Calculated properties

| Formula | Symmetry | Case | Method | Remark | Result |
|---|---|---|---|---|---|
| transition state for H diffusion into Ru(10-10) | - | 1.4 H atoms/nm², between its most stable site on the surface and that up to 2.15 Å deep | rev-vdW-DF2 | - | h_H above the clean-surface top atomic plane -0.68 Å; shortest d(H–Ru) 1.68 Å; Bader effective charge of H -0.21 e |
| alpha-Al2O3 | R-3c | interstitial P, charge +3, no free-carrier scattering, averaged over directions | r2SCAN + T-matrix and Boltzmann transport | this method missed its lab check on dopants that give free carriers; the defect's scattering is probably a little low | lattice thermal conductivity κ_L (300 K, 1e17 defects/cm³) 39.5 W/m-K; phononic thermal conductivity at 300 K with 1 × 10¹⁸ defects per cubic centimeter 39.3 W/m-K; lattice thermal conductivity at 300 K for a defect concentration of 1 × 10¹⁹ cm⁻³ 37.3 W/m-K; lattice thermal conductivity at 300 K for a defect concentration of 1 × 10²⁰ cm⁻³ 27.4 W/m-K; κ_L at 300 K with 1 × 10²¹ defects/cm³ 13.8 W/m-K |
| H_i near the SiO2/4H-SiC interface on the polar c-plane faces | - | 0.3 Å into the amorphous SiO2 from interface 2, the C face, (000-1), of 4H-SiC against SiO2, bonded to 1 C + 1 Si at charge +1, bonded to 1 Si at charge -1 | HSE06 hybrid DFT | one site in one model; this method missed its lab check | E(+1/0) − E_V in terms of the 4H-SiC valence band edge 1.65 eV; +1/0 charge-transition level with respect to the 4H-SiC CBM, positive below it 1.49 eV; +1/0 CTL referenced to the VBM of amorphous SiO2 3.98 eV; E_CBM(a-SiO2) − ε(+1/0) 3.49 eV |
| the gas-phase dissociative electron attachment e⁻ + TiCpMe2 → TiMe2 + Cp⁻ | - | - | CCSD(T)//ωB97X-D3(BJ) | not checked against measurements | minimum energy thermochemically required for the reaction at 0 K 2.63 eV |